Simulation summary

* low-density a-InGaZnO₄ model with ρ = 4.75 g·cm⁻³, Ga atom (neighbours O at 1.87, 1.90 and 1.92 Å; nearest metal Ga at 2.81 Å; 1.77 Å from the defect) with the most spin in its sphere at an O vacancy (charge +1; the missing O was bonded to 1 Ga and 2 Zn; nearest metals Ga at 1.8 Å, Zn at 2.6 Å, Zn at 2.8 Å, In at 3.0 Å and Ga at 3.7 Å): LAK on r2SCAN geometries (remark: not checked against measurements; a learned potential made the glass; the isotropic part lacks core polarization; this form is never the stable one in HSE06) isotropic ⁶⁹Ga hyperfine coupling 3031 MHz, principal ⁶⁹Ga hyperfine value (smallest in size) 2955 MHz, principal ⁶⁹Ga hyperfine value (middle in size) 2956 MHz, principal ⁶⁹Ga hyperfine value (largest in size) 3181 MHz
* isolated neutral Pd–Ta diatomic system, zero of energy at infinitely separated atoms, lowest electronic state obtained: scalar-relativistic ωB97M-V (remark: not checked against measurements; lacks spin-orbit coupling, which matters here) interaction energy (1.8 Å apart) 2.169 eV, interaction energy (2 Å apart) -0.752 eV, interaction energy (2.2 Å apart) -1.688 eV
* a-In–Ga–Zn–O with cation ratio In:Ga:Zn = 2:1:1, O atom (bonded to 3 In and 1 Zn; 3.17 Å from the defect) at an O vacancy (charge 0; the missing O was bonded to 3 In and 1 Zn; nearest metals In at 1.8 Å, In at 2.0 Å, Zn at 2.1 Å, In at 2.6 Å and Ga at 3.3 Å): r2SCAN (remark: not checked against measurements; a learned potential made the glass; with the core hole its sign may differ) initial-state O 1s binding-energy shift (relative to its element's mean in the defect-free film) -0.06 eV, initial-state O 1s binding-energy shift (relative to the same atom without the defect) -0.17 eV
* alpha-Ga2O3 in R-3c, B on Ga's site, neutral, B relaxed off the site, 1e20 defects/cm³, averaged over directions: HSE06 (partly with r2SCAN force constants) + T-matrix and Boltzmann transport (remark: the same calculation in r2SCAN missed its lab check; the change in the bonds probably reaches beyond the atoms calculated) lattice thermal conductivity at 200 K 19.0 W/(m K), lattice thermal conductivity at 400 K 9.36 W/(m K), lattice thermal conductivity at 600 K 6.40 W/(m K)
* gas-phase dissociative ionization e⁻ + MoMe → Mo⁺ + CH3 + 2 e⁻: ωB97M-V//ωB97X-D3(BJ) (remark: not checked against measurements) thermochemical threshold energy at 0 K 8.99 eV
* HfZrO4 in P-1, Si on Hf's site, an ordered alloy: DD-RSH-CAM (remark: the carriers may be the host's own; a charge may not be stable; a further charge may be stable) highest stable charge 4 e
* molybdenum phosphide in P6̄m2, free-standing 0.8 nm thick (0001) film, 5-atomic-layer slab, P termination on both surfaces, 300 K, current ∥ [11̄00]: RPBE on rescaled r2SCAN geometries (remark: not checked against measurements) ballistic conductance per width 8.19 G₀/nm, ballistic conductance per cross-sectional area 0.793 ×10¹⁵ S/m², ratio to the bulk's ballistic conductance per area 1.33, ratio to the bulk's conductivity (at the same constant relaxation time) 0.586
* gas-phase dissociative ionization e⁻ + SnCl2(OMe2) → SnCl2⁺ + Me2O + 2 e⁻: ωB97M-V//ωB97X-D3(BJ) (remark: not checked against measurements) thermochemical threshold energy at 0 K 10.70 eV